ZnIn2SnO6 (R3)
functional: r2SCAN with the gap of HSE06, with independent particles
maximum refractive index over all polarization directions at a wavelength of 450 nm: 2.11

orthorhombic GaAlN2 (#26)
functional: r2SCAN with the gap of HSE06, with independent particles
maximum refractive index over all polarization directions at a wavelength of 450 nm: 2.21

orthorhombic SrLaAlO4 (#63)
functional: r2SCAN with the gap of HSE06, with independent particles
maximum refractive index over all polarization directions at a wavelength of 450 nm: 2.01

trigonal Ba5Ta4O15 (#164)
functional: r2SCAN with the gap of HSE06, with independent particles
maximum refractive index over all polarization directions at a wavelength of 450 nm: 2.17